When CaLa4Ir intermetallic (space group P2_1/m) is calculated with DFT (r2SCAN), the nearest neighbours (La–Ir) is 2.86 Å and the nearest neighbours (Ca–La) is 3.60 Å.

When TlNpCl5 (thallium neptunium chloride) (space group C2/c) is calculated with r2SCAN+U, the nearest neighbours (Np–Cl) is 2.55 Å and the nearest neighbours (Tl–Cl) is 3.19 Å.

We ran DFT (r2SCAN) on PbMgO3 (lead magnesium oxide) (space group R3c) and found that its nearest neighbours (Mg–O) is 2.06 Å and its nearest neighbours (Pb–O) is 2.13 Å.

When Ta2WMo intermetallic (space group Fm-3m) is calculated with DFT (r2SCAN), the nearest neighbours (Ta–Mo) is 2.79 Å and the nearest neighbours (Ta–W) is 2.79 Å.

We ran r2SCAN+U+rVV10 on Hg2In3TiCl6 (mercury indium titanium chloride) (space group C2/m) and found that its nearest neighbours (Ti–Cl) is 2.42 Å and its nearest neighbours (Hg–In) is 2.74 Å.

When Ni3Ir intermetallic (space group I4/mmm) is calculated with DFT (r2SCAN), the nearest neighbours (Ni–Ir) is 2.53 Å and the nearest neighbours (Ni–Ni) is 2.53 Å.

We ran DFT (r2SCAN) on Mg2Pd3As2 (magnesium palladium arsenide) (space group C2/m) and found that its nearest neighbours (Pd–As) is 2.47 Å and its nearest neighbours (Mg–Pd) is 2.80 Å.

When GaSr2SbP (space group P2_1/m) is calculated with r2SCAN+rVV10, the nearest neighbours (Ga–P) is 2.28 Å, the nearest neighbours (Ga–Sb) is 2.68 Å and the nearest neighbours (Sr–P) is 2.92 Å.

When L12 Rh3Sc is calculated with DFT (r2SCAN), the nearest neighbours (Sc–Rh) is 2.75 Å.

We ran r2SCAN+U+rVV10 on PbMgMn2Cl8 (space group P2/m) and found that its nearest neighbours (Mg–Cl) is 2.48 Å, its nearest neighbours (Mn–Cl) is 2.54 Å and its nearest neighbours (Pb–Cl) is 2.83 Å.

We ran DFT (r2SCAN) on Sc6As3P2Te (space group C2/m) and found that its nearest neighbours (Sc–As) is 2.64 Å, its nearest neighbours (Sc–P) is 2.66 Å and its nearest neighbours (Sc–Te) is 2.87 Å.

We ran r2SCAN+rVV10 on SnRbCsTeSe2 (space group C2/m) and found that its nearest neighbours (Sn–Se) is 2.47 Å, its nearest neighbours (Sn–Te) is 2.68 Å, its nearest neighbours (Rb–Se) is 3.47 Å and its nearest neighbours (Cs–Se) is 3.66 Å.